DFT results

1. Ca2SrBaP2O [No. 107], uniaxially strained by +0.5% along [001]: LDA strain energy Es 0.143 meV/atom, uniaxial normal stress (compression negative) 0.464 GPa
2. AlBNP [No. 26], +2% isotropic strain within the (001) plane: PET-OMat-S (machine-learned potential) strain energy Es 9.061 meV/atom, mean biaxial stress (tension positive) 5.920 GPa
3. ZrRb2Cl2Br4 [No. 12], uniaxially strained by -1% along [010]: PBEsol strain energy Es 0.245 meV/atom, uniaxial normal stress (compression negative) -0.255 GPa
4. LiO [No. 189], uniaxially strained by +1% along [1-100]: r²SCAN strain energy Es 0.253 meV/atom, uniaxial normal stress (compression negative) 1.747 GPa
5. SnHgLi2SeTe3 [No. 8], uniaxially strained by +0.8% along [010]: LDA strain energy Es 0.227 meV/atom, uniaxial normal stress (compression negative) 0.314 GPa
6. Co3Fe2Mn [No. 123], -2.4% isotropic strain within the (110) plane: MEAM (force field) strain energy Es 17.26 meV/atom, mean biaxial stress (tension positive) -10.48 GPa
7. ordered Ca2NCl0.5I0.5 [No. 166], -2.4% isotropic strain within the (11-20) plane: r²SCAN strain energy Es 10.07 meV/atom, mean biaxial stress (tension positive) -3.357 GPa
8. InCu2LaO4 [No. 164], +3% (0001) biaxial strain, out-of-plane dimension fixed: SevenNet-0 (machine-learned potential) strain energy Es 16.70 meV/atom, mean biaxial stress (tension positive) 5.066 GPa
9. VRhZn [P4/nmm], -3% biaxial strain in the (001) plane: optB88-vdW strain energy Es 17.57 meV/atom, mean biaxial stress (tension positive) -6.898 GPa
10. InAlN2 [R-3m], -0.8% biaxial strain in the (11-20) plane: PET-MAD-S 1.6+D3(BJ) (machine-learned potential) strain energy Es 2.123 meV/atom, mean biaxial stress (tension positive) -4.183 GPa
11. cubic Ca2Sn [Fm-3m], -2% uniaxial strain along [001]: PBEsol strain energy Es 2.733 meV/atom, uniaxial normal stress (compression negative) -1.226 GPa
12. PtSnS2Se2 [No. 12], uniaxially strained by +1.6% along [001]: PET-MAD-S 1.6+D3(BJ) (machine-learned potential) strain energy Es 2.057 meV/atom, uniaxial normal stress (compression negative) 1.824 GPa